Computed values

Formula & Symmetry & Functional & Bader charge of Se [e] \\
\hline
Li$_2$Ge$_2$Se$_5$ & Cmc2$_1$ & r2SCAN & -0.77 \\